First-principles data

crystal; space group; functional; energy of mixing ΔE_mix (reference states: K₅AuO₂Te and Rb₅AuO₂Te, both in space group P4/mmm) [meV atom⁻¹]
K2Rb3AuO2Te; Pmm2; OFR2; 8.655